Computed values

We ran r2SCAN + T-matrix and Boltzmann transport on Li on Al's site in wurtzite AlN (P63mc) (neutral, 2 unpaired electrons, 1e20 defects/cm³, averaged over directions) (remark: this method missed its lab check; leaves out scattering by the defect's spin or reorientation; the change in the bonds probably reaches beyond the atoms calculated; rough, as its electronic state depends on the k-points) and found that its loss of lattice thermal conductivity (LTC) at 300 K is 59 % and its increase in inverse thermal conductivity at 300 K is 4.3 m K/kW.
When the point defect Mn_Ge in zinc-blende GeSi (F4̄3m) (ordered structure, neutral charge state, 3 unpaired electrons, defect concentration 1×10²⁰ cm⁻³) is calculated with r2SCAN + T-matrix and Boltzmann transport (remark: this method missed its lab check; leaves out scattering by the defect's spin or reorientation; rough, as its electronic state depends on the k-points; the real, disordered material conducts heat much less well), the loss of lattice thermal conductivity (LTC) at 300 K is 78 % and the increase in inverse thermal conductivity at 300 K is 28 m K/kW.
When the point defect Nb_C in C (Fd3̄m) (1E20 defects/cm3 of charge +1, Nb relaxes away from the ideal site, phonon scattering by carriers not included) is calculated with r2SCAN + T-matrix and Boltzmann transport (remark: this method missed its lab check on dopants that give free carriers), the loss of lattice thermal conductivity (LTC) at 300 K is 82 % and the increase in inverse thermal conductivity at 300 K is 1.9 m K/kW.
When the point defect Ge_C in 3C-SiC (charge q = 0, n_def = 1×10²⁰ cm⁻³) is calculated with PBEsol (partly with r2SCAN force constants) + T-matrix and Boltzmann transport (remark: the same calculation in r2SCAN missed its lab check; may not be converged in the phonon mesh), the loss of lattice thermal conductivity (LTC) at 300 K is 59 % and the increase in inverse thermal conductivity at 300 K is 2.9 m K/kW.
When the point defect H_N in α-GaN (charge state 0, off-center H resembling a vacancy-interstitial pair, defect density 1e20 cm⁻³, directional average) is calculated with r2SCAN + T-matrix and Boltzmann transport (remark: this method missed its lab check), the loss of lattice thermal conductivity (LTC) at 300 K is 66 % and the increase in inverse thermal conductivity at 300 K is 8.2 m K/kW.
When the point defect Mgᵢ in cubic GaAs (defects of charge +2 at 1 × 10²⁰ cm⁻³, no scattering by free electrons or holes) is calculated with HSE06 (partly with r2SCAN force constants) + T-matrix and Boltzmann transport (remark: the same calculation in r2SCAN missed its lab check on dopants that give free carriers; the defect's scattering is probably a little low), the loss of lattice thermal conductivity (LTC) at 300 K is 30 % and the increase in inverse thermal conductivity at 300 K is 9.4 m K/kW.
We ran r2SCAN + T-matrix and Boltzmann transport on Co on In's site in bixbyite In2O3 (Ia-3) (S6-symmetric In site, neutral, 1e20 defects/cm³) (remark: this method missed its lab check) and found that its loss of lattice thermal conductivity (LTC) at 300 K is 5.2 % and its increase in inverse thermal conductivity at 300 K is 4.1 m K/kW.
When Au on Ga's site in ZnInGaO4 (R3m) (ordered model, neutral, 1e20 defects/cm³, averaged over directions) is calculated with HSE06 (partly with r2SCAN force constants) + T-matrix and Boltzmann transport (remark: the same calculation in r2SCAN missed its lab check; the real, disordered material conducts heat much less well; probably a little high, from the phonon mesh), the loss of lattice thermal conductivity (LTC) at 300 K is 30 % and the increase in inverse thermal conductivity at 300 K is 17 m K/kW.